Computed values

Q: What does PET-OMat-S (machine-learned potential) give for a neutral Fe vacancy (site 3 of 3) in Fe2Ge3 (P-4c2) (40-atom cell, Ge-rich) (remark: doubtful)?
A: The formation enthalpy is 0.9 eV.

Q: What does DFT-r2SCAN give for a neutral vacancy on the Ga sublattice in GaTlLi₂Se₄ (I4̄) (64-site supercell, all Δμ = 0 relative to the elemental phases)?
A: The formation enthalpy is 4.3 eV.

Task: estimate the DFT-HSE06 result for a neutral Zn-on-Mg antisite (next to 1 Au, 3 Mg and 12 Zn) in Zn₈AuMg₃ (Cm) (36-site supercell, all Δμ = 0 relative to the elemental phases) (remark: doubtful: it includes the strain energy of another functional's geometry).
Answer: formation enthalpy 0.5 eV

Task: estimate the r²SCAN+D3(BJ) result for a neutral Te-on-In antisite (site 3 of 3) in indium monotelluride (C2/m) (In-rich case, periodic cell with 36 atoms) (remark: doubtful).
Answer: formation enthalpy 3.0 eV

Q: What does r²SCAN+rVV10 give for neutral interstitial Li in Fe₄MnCuO₈ (F4̄3m) (28-site supercell, all Δμ = 0 relative to the elemental phases) (remark: doubtful: it includes the strain energy of another functional's geometry)?
A: The formation enthalpy is -1.6 eV.

Q: What does DFT-PBEsol give for a neutral Pd-on-La antisite in La3IrPd2Sn3 (P-62m) (27-atom cell, from the pure elements)?
A: The formation enthalpy is 2.8 eV.

Task: estimate the DFT-r2SCAN result for a neutral Cu-on-Al antisite in AlCu₇Y₂ (P4̄m2) (40-site supercell, all Δμ = 0 relative to the elemental phases).
Answer: formation enthalpy 0.9 eV

Q: What does optB88-vdW give for a neutral W vacancy (site 3 of 3) in VW5N6 (P-6m2) (48-atom cell, from the pure elements) (remark: doubtful: it includes the strain energy of another functional's geometry)?
A: The formation enthalpy is -1.1 eV.

Task: estimate the DFT (LDA) result for a neutral Ge-on-Si antisite (site 2 of 5) in GeSi₅ (P6₃mc) (Ge-rich case, periodic cell with 48 atoms) (remark: doubtful: it includes the strain energy of another functional's geometry).
Answer: formation enthalpy 0.0 eV

Task: estimate the rev-vdW-DF2 result for a neutral Ag self-interstitial in Ag₁₂Ba (C2/m) (Ba-rich case, periodic cell with 26 atoms) (remark: doubtful: it includes the strain energy of another functional's geometry).
Answer: formation enthalpy 1.2 eV

Q: What does DFT-r2SCAN give for a neutral As-on-In antisite (site 3 of 5) in AlIn₇As₈ (Pmm2) (32-site supercell, all Δμ = 0 relative to the elemental phases)?
A: The formation enthalpy is 2.0 eV.

Q: What does DFT-PBEsol give for a neutral Ge-on-Au antisite (4-fold site) in Ba2Au3Ga4Ge (P-4m2) (30-atom cell, from the pure elements)?
A: The formation enthalpy is 0.2 eV.

Task: estimate the r²SCAN+rVV10 result for a neutral Mo-on-Ta antisite (site 2 of 2) in ZrTa2MoS8 (Pmm2) (24-atom cell, from the pure elements).
Answer: formation enthalpy 0.8 eV

Q: What does PET-OMAD-S (machine-learned potential) give for a neutral Mo vacancy (site 3 of 3) in TiMo3Se2Te6 (P3m1) (36-atom cell, from the pure elements) (remark: doubtful: it includes the strain energy of another functional's geometry)?
A: The formation enthalpy is 2.9 eV.

Task: estimate the DFT-PBEsol result for a neutral Cs vacancy in Cs2MgCrH6 (P-3m1) (30-atom cell, from the pure elements).
Answer: formation enthalpy 1.1 eV

Q: What does PET-OMAD-S (machine-learned potential) give for a neutral vacancy on the Pd sublattice (site 1 of 5) in InPd₁₄Sb (P4/mmm) (32-site supercell, all Δμ = 0 relative to the elemental phases)?
A: The formation enthalpy is 1.5 eV.

Task: estimate the DFT-r2SCAN result for a neutral Te vacancy (site 1 of 3) in Cd6STe5 (C222) (24-atom cell, from the pure elements).
Answer: formation enthalpy 2.7 eV

Q: What does r²SCAN+rVV10 give for a neutral vacancy on the Pt sublattice (next to 5 S and 1 Se) in Pt₂S₃Se (Pm) (24-site supercell, all Δμ = 0 relative to the elemental phases) (remark: doubtful: it includes the strain energy of another functional's geometry)?
A: The formation enthalpy is 3.9 eV.

Q: What does DFT-PBEsol give for a neutral O vacancy (site 1 of 4) in In3GeO6 (Cmc21) (40-atom cell, from the pure elements)?
A: The formation enthalpy is 2.9 eV.

Q: What does DFT-r2SCAN give for a neutral Si-on-Ga antisite in Ca2Ir2GaSi (P4mm) (24-atom cell, from the pure elements)?
A: The formation enthalpy is -0.5 eV.

Task: estimate the PET-MAD-S 1.6 (machine-learned potential) result for a neutral Ag vacancy (next to 3 Ag and 3 Te) in Ag8SeTe3 (P1) (24-atom cell, from the pure elements).
Answer: formation enthalpy 0.2 eV

Q: What does r²SCAN+SOC give for a neutral Sc-on-Y antisite in YScCSe (R3m) (64-atom cell, from the pure elements) (remark: doubtful: it includes the strain energy of another functional's geometry)?
A: The formation enthalpy is 0.1 eV.

Q: What does PET-MAD-S 1.6 (machine-learned potential) give for a neutral Zr-on-Pt antisite in ZrPtGa (P63/mmc) (36-atom cell, from the pure elements)?
A: The formation enthalpy is 2.3 eV.

Task: estimate the DFT-r2SCAN result for a neutral vacancy on the Cu sublattice in CuYSe₂ (P2₁/c) (32-site supercell, all Δμ = 0 relative to the elemental phases).
Answer: formation enthalpy 0.4 eV